DFT results

half-Heusler SnPtZr, at 300 K | DFT-r2SCAN | 50% thermal conductivity accumulation frequency: 68 cm-1 | 90% thermal conductivity accumulation frequency: 145 cm-1